DFT results

Formula & Symmetry & System & Theory & Result \\
\hline
HfSb2 & Pnnm & (101) surface & r2SCAN & surface energy σ 0.89 J/m^2 \\
Cu₁₀Y₂Sb₂H & P4̄m2, No. 115 & - & r2SCAN & E_form -0.27 eV/atom \\
GeSe & R3̄m, No. 166 & - & r2SCAN+D4 & magnetization M 0.00 μB/atom \\
CuBaP & P6₃/mmc, No. 194 & - & r2SCAN & V/N 23.3 Å3/atom \\
Tm2Ni4InAl & Pmm2 & - & PBEsol & ρ 9.20 g/cc; density of states at the Fermi level 0.58 per eV per atom \\
NpO₃ & I4/mcm, No. 140 & - & r2SCAN & ρ 6.60 g/cc; atomization energy per atom 6.19 eV/atom \\
Mo₆Zr₂Ce & P3̄m1, No. 164 & (0001) face & PBE & E_vac − E_F 2.61 eV \\
CaPoO₃ & R3̄, No. 148 & - & r2SCAN & ρ 6.40 g/cc; atomization energy per atom 4.56 eV/atom \\
VBiPbO₅ & C2/m, No. 12 & (110) face & band alignment in G0W0 (on r2SCAN's bands) & G₀W₀ ionisation potential (IP) 6.59 eV; G0W0 electron affinity of the most stable surface 2.63 eV \\
solid solution of 50 mol% InP in GaP, Mg-doped at a level of 10^18.3 cm⁻³, grown under hydrogen (10^−1 bar, 1000 °C, anion share 0.9) and thermally annealed at 550 °C & - & - & r2SCAN & log10 of the free hole concentration p in cm⁻³ 18.20; thermal ionisation energy of the acceptor 0.0362 eV; base-10 logarithm of the compensating charge per cubic centimeter 15.47; solid solubility as log10(atoms/cm³) 18.78; supersaturation Δμ -0.187 eV \\
Al/AlP(3 ML)/Si(110) & - & - & PBEsol & decimal logarithm of the density of states at the middle of the band gap 13.23 per eV and cm²; W_sep 2.07 J/m^2 \\
Cs4Li3F7 & P321 & - & DD-r2SCANH with spin-orbit coupling & DD-r2SCANH minimum direct gap minus fundamental gap 0.08 eV \\